Cr4 Mg1 Mn1 Se8 (I-4m2), substitutional cadmium impurity at the chromium site, 1 in 8 by r2SCAN+rVV10 → total magnetic moment per cell 30 Bohr magnetons, maximum spin magnetic moment on a single atom 4.307 Bohr magnetons
Cd2 Hg1 S4 Zn1 (I-4), neutral mercury monovacancy, 32-atom cell by r2SCAN+D4 (remark: doubtful: the moment doesn't fit the electron count, so bands are partly filled on this k-mesh) → total magnetic moment per cell 1.072 Bohr magnetons, maximum spin magnetic moment on a single atom 0.167 Bohr magnetons
B-V2O5, substitutional nitrogen impurity at the oxygen site (site 1 of 3), 10% N by r2SCAN → total magnetic moment per cell 1 Bohr magnetons, maximum spin magnetic moment on a single atom 0.727 Bohr magnetons
B2 O6 U1, neutral oxygen monovacancy (next to 1 U) in a sheet, 27-atom cell by PBEsol (remark: doubtful) → total magnetic moment per cell 2 Bohr magnetons, maximum spin magnetic moment on a single atom 1.099 Bohr magnetons
Al4 Ga3 N7 (C2/m), substitutional mercury impurity at the aluminum site (site 2 of 2), 1 in 16 by mBEEF → total magnetic moment per cell 1 Bohr magnetons, maximum spin magnetic moment on a single atom 0.164 Bohr magnetons
TaMoRh3Co3 (P-6m2), neutral Rh-on-Co antisite, 24-atom cell by r2SCAN (remark: doubtful) → total magnetic moment per cell 8.641 Bohr magnetons
Hf1 O6 Si1 Sn2 (R3), neutral tin interstitial, 40-atom cell by LDA (remark: doubtful) → total magnetic moment per cell 0.002 Bohr magnetons
Ba2 Cu4 O8 Y1 (Cmmm), substitutional cobalt impurity at the copper site (site 1 of 2), 25% Co by AM05 (remark: doubtful) → total magnetic moment per cell 2.075 Bohr magnetons, maximum spin magnetic moment on a single atom 1.629 Bohr magnetons
Fe1 I1 O6 Sr1 (P312), substitutional chlorine impurity at the iodine site, 1 in 6 by r2SCAN+rVV10 (remark: not the ground state) → total magnetic moment per cell 30 Bohr magnetons, maximum spin magnetic moment on a single atom 4.045 Bohr magnetons
monoclinic In2Ge2O7, substitutional chromium impurity at the indium site, 1 in 6 by r2SCAN → total magnetic moment per cell 3 Bohr magnetons, maximum spin magnetic moment on a single atom 2.580 Bohr magnetons
stannite-type CuMn2InSe4 (I-42m), neutral Cu-on-Mn antisite, 32-atom cell by r2SCAN → total magnetic moment per cell 4 Bohr magnetons, maximum spin magnetic moment on a single atom 4.375 Bohr magnetons
Ba1 Be1 H1 P1 (P3m1), substitutional copper impurity at the beryllium site, 1 in 9 by TM (remark: doubtful) → total magnetic moment per cell 0.500 Bohr magnetons, maximum spin magnetic moment on a single atom 0.116 Bohr magnetons